First-principles data

formula, symmetry, system, method, remark, result
reaction MoO2(acac)2* → MoO(acac)2* + O* on Mo(110) precovered with 1.1 acac per nm², -, "1.75 nm² cell, acac: acetylacetonate", rev-vdW-DF2, the saddle has no imaginary mode on a rigid slab; the search may have missed a lower arrangement of the layer, "dTS(Mo-O), breaking bond 2.19 Å; transition-state net Bader charge of the adsorbate -3.27 e; ΔE_ZPE‡ for the forward reaction -0.03 eV"
clean amorphous HfO₂, -, "Br atom (bonded to Hf of the surface) of reacted HBr (split into Br (on Hf) and H (on O)), coverage 0.84 per nm²", r2SCAN on r2SCAN+rVV10 geometries, "one small patch, and a learned potential made the glass; other products may be lower", "Br Bader charge (ground state) -0.64 e; Bader charge on Br in the core-hole state, including the charge of the hole 0.10 e; screening electrons gained by the adsorbate with the core hole (Bader count, which overstates charge transfer) 0.26"
"bare Si(111), with adatoms and rest atoms (2×2)", -, "Cl atom (in BCl2; bonded to B; one of 2 alike) of reacted BCl3 (split into BCl2 (on Si) and Cl (on Si)), coverage 0.65 per nm²", r2SCAN ΔSCF on r2SCAN+rVV10 geometries, not checked against measurements; the real surface's full reconstruction is left out; other products may be lower, "Cl 2p3/2 binding-energy shift excluding final-state relaxation, relative to Cl bound to B in gaseous BCl₃ -0.15 eV"
cubic NiAl (nickel monoaluminide), "Pm-3m, No. 221", "randomly distributed Pd_Ni substitutional defects, 6.1 per 100 lattice sites, or 12% of the Ni sites", r2SCAN on PBEsol geometries, -, "electronic density of states at the Fermi energy, N(EF) 0.37 states/(eV atom)"
NH₂-terminated α-cristobalite SiO₂(101) at 4.9 NH₂ nm⁻², -, "etch step (*O)SiF3 + HF(g) → *OH + SiF4(g) (HF breaking the last Si-O back bond; once the site has reacted with 2 HF), 1.63 nm² cell", transition-state theory on HSE06-D3(BJ)//r2SCAN+rVV10 with a ωB97M-V cluster correction, "r2SCAN+rVV10 missed its lab check on barriers; the surface is metastable, as it has a lower form", "log10 reaction rate (s⁻¹ per free site, from gas, 1 Torr, 250 °C) -3.0; log10 reaction rate (s⁻¹ per free site, from gas, 1 Torr, 600 °C) -1.0; log₁₀[k(25 °C)/s⁻¹] for reaction from the adsorbed complex -8.8; log₁₀[k(250 °C)/s⁻¹] for reaction from the adsorbed complex 0.3; log₁₀[k(600 °C)/s⁻¹] for reaction from the adsorbed complex 5.2"
inward transport of oxygen atoms at the (111)-oriented palladium surface, -, "the most weakly bound atom of an adsorbed layer of 15.1 O atoms/nm² (9 per cell), with the others left on the surface, from its most stable site on the surface to that up to 2.15 Å deep", rev-vdW-DF2, "not checked against measurements; metastable, as a structure with a displaced host atom lies over 1 eV lower; the highest saddle may be that of a move along the surface; the saddle leads to a state with a displaced host atom; not the effective barrier, as the route passes a lower minimum that would trap the atom", "saddle-point energy relative to the initial site, ZPE not included 0.61 eV"
the aqueous cleavage of the Si-O bond of SiF3-OSi(OH)3 (a cluster model of SiO2) by H3PO4, -, "1 further explicit water, etchant at 1 mol/L, associative path", PBE0-D3(BJ)/SMD//B3LYP-D4, this method missed its lab check; the change with temperature is unreliable, log10 of the reaction rate per bond in 1/s from the Eyring equation at 80 °C with 1 M etchant 4.4; log10 of the reaction rate per bond in 1/s from the Eyring equation at 160 °C with 1 M etchant 4.1
wurtzite GaN, P63mc, "P on N's site next to interstitial N, charge 0, Cs symmetry, local vibrational mode: the 2nd highest of 4", HSE06 at r2SCAN's lattice, -, harmonic frequency 800 1/cm
cubic TaC (tantalum monocarbide), "Fm-3m, No. 225", Os_C center, r2SCAN, not checked against measurements, "Os impurity formation energy, referenced to bulk Os and diamond 6.83 eV"
polar orthorhombic (Pca21) HfO2 with La on 6.25% of the cation sites and Nb on 6.25% of the cation sites, -, "(001) film at +2% biaxial strain, one quasi-random Hf28La2Nb2O64 cell, uniform polarization reversal with the polar and spacer layers swapping roles", r2SCAN+rVV10, not checked against measurements; the path passes a structure below both polar states, activation barrier for ferroelectric switching 11.0 meV per formula unit
"sodium and scandium co-doped zinc blende ZnO, 25 at.% Na and 25 at.% Sc on the cation sublattice", -, "stress-free, one quasi-random Zn24Na12Sc12O48 cell", r2SCAN+rVV10, -, Zn effective coordination number 3.8; average first-shell bond length of Zn 1.968 Å; Sc effective coordination number 3.9; average first-shell bond length of Sc 1.985 Å; Na effective coordination number 3.9; average first-shell bond length of Na 2.223 Å
wurtzite aluminum nitride, -, "(Y_Al + Mg_Al) complex, charge 0, spin 1/2, about Cs symmetry, nucleus: Y with 5 N at 2.14 to 2.81 Å, part of the defect, 2.17 Å from the atom with the most spin", HSE06, -, local spin population from Voronoi analysis 0.049 electrons; net s-electron spin within the atom's projector augmented-wave sphere 0.003 electrons; p contribution to the site's PAW-sphere spin magnetisation 0.063 electrons; d-projected spin magnetization within the atom's PAW sphere 0.059 electrons; Nf↑ − Nf↓ in the atom's PAW sphere 0.008 electrons